r2SCAN+rVV10 predicts that Ba2AlPuS5 [Cmc21] has a principal EFG component V_zz at the Al site of -1.95 ×10²¹ V/m², an aluminum electric field gradient (EFG) asymmetry parameter of 0.44, a magnitude of the Al quadrupole coupling constant of 6.90 MHz and a highest ν_NQR(Al) of 2.00 MHz.
r²SCAN predicts that YScCu2 [P4/mmm] has a principal EFG component V_zz at the Y site of -4.09 ×10²¹ V/m², an yttrium electric field gradient (EFG) asymmetry parameter of 0.00, a principal EFG component V_zz at the Sc site of 1.53 ×10²¹ V/m², a scandium electric field gradient (EFG) asymmetry parameter of 0.00, a magnitude of the Sc quadrupole coupling constant of 8.15 MHz and a highest ν_NQR(Sc) of 1.75 MHz.
r²SCAN predicts that Cs3TlV2O8 [P-3m1] has a principal EFG component V_zz at the Tl site of 3.08 ×10²¹ V/m², a thallium electric field gradient (EFG) asymmetry parameter of 0.00, a principal EFG component V_zz at the V site of -1.04 ×10²¹ V/m², a vanadium electric field gradient (EFG) asymmetry parameter of 0.00, a magnitude of the V quadrupole coupling constant of 1.31 MHz and a highest ν_NQR(V) of 0.281 MHz.
r²SCAN gives BaCaCuF7 [P21/c] a principal EFG component V_zz at the Ba site of 7.58 ×10²¹ V/m², a barium electric field gradient (EFG) asymmetry parameter of 0.29, a magnitude of the Ba quadrupole coupling constant of 43.3 MHz, a highest ν_NQR(Ba) of 21.9 MHz, a principal EFG component V_zz at the Ca site of 3.24 ×10²¹ V/m² and a calcium electric field gradient (EFG) asymmetry parameter of 0.22.
r2SCAN+rVV10 predicts that H2S [I41/acd] has a principal EFG component V_zz at the H site of 2.18 ×10²¹ V/m², a hydrogen electric field gradient (EFG) asymmetry parameter of 0.15, a magnitude of the H quadrupole coupling constant of 0.151 MHz, a highest ν_NQR(H) of 0.119 MHz, a principal EFG component V_zz at the S site of -23.1 ×10²¹ V/m² and a sulfur electric field gradient (EFG) asymmetry parameter of 0.61.
r2SCAN+rVV10 gives Rb2K2OCl2 [I4/mmm] a principal EFG component V_zz at the Cl site of -0.97 ×10²¹ V/m², a chlorine electric field gradient (EFG) asymmetry parameter of 0.00, a magnitude of the Cl quadrupole coupling constant of 1.92 MHz and a highest ν_NQR(Cl) of 0.960 MHz.
r2SCAN+rVV10 gives C10H5ClF2N2OS [P-1] a principal EFG component V_zz at the O site of -14.4 ×10²¹ V/m², an oxygen electric field gradient (EFG) asymmetry parameter of 0.15, a magnitude of the O quadrupole coupling constant of 8.94 MHz, a highest ν_NQR(O) of 2.67 MHz, a principal EFG component V_zz at the S site of 17.5 ×10²¹ V/m² and a sulfur electric field gradient (EFG) asymmetry parameter of 0.73.
r2SCAN+rVV10 predicts that InGa2Sb3 [Cc] has a principal EFG component V_zz at the In site of 0.80 ×10²¹ V/m², an indium electric field gradient (EFG) asymmetry parameter of 0.79, a magnitude of the In quadrupole coupling constant of 15.0 MHz and a highest ν_NQR(In) of 2.37 MHz.